Computed values

## ordered Ba₀.₅Ca₀.₅TiO₃ (space group Amm2)
r2SCAN results
field gradient Vzz (Ba): -7.14 ×10²¹ V/m²
field gradient's asymmetry (Ba): 0.64
quadrupole coupling size (Ba): 40.8 MHz
highest NQR line (Ba): 21.7 MHz
field gradient Vzz (Ca): 1.88 ×10²¹ V/m²
field gradient's asymmetry (Ca): 0.51

## tetragonal AlZn<sub>2</sub>Rh (space group I-4m2)
r2SCAN results
field gradient Vzz (Rh): -4.32 ×10²¹ V/m²
field gradient's asymmetry (Rh): 0.00
field gradient Vzz (Al): -1.19 ×10²¹ V/m²
field gradient's asymmetry (Al): 0.00
quadrupole coupling size (Al): 4.24 MHz
highest NQR line (Al): 1.27 MHz

## monoclinic TaCa<sub>2</sub>Na<sub>3</sub>S<sub>6</sub> (space group C2/m)
r2SCAN results
field gradient Vzz (Ca): 0.65 ×10²¹ V/m²
field gradient's asymmetry (Ca): 0.19
quadrupole coupling size (Ca): 0.640 MHz
highest NQR line (Ca): 0.137 MHz
field gradient Vzz (Ta): -4.91 ×10²¹ V/m²
field gradient's asymmetry (Ta): 0.39

## rhombohedral SnPd<sub>6</sub>Sr<sub>2</sub>As (space group R-3m)
r2SCAN results
field gradient Vzz (Sr): -0.86 ×10²¹ V/m²
field gradient's asymmetry (Sr): 0.00
quadrupole coupling size (Sr): 6.32 MHz
highest NQR line (Sr): 1.05 MHz
field gradient Vzz (Sn): -25.6 ×10²¹ V/m²
field gradient's asymmetry (Sn): 0.00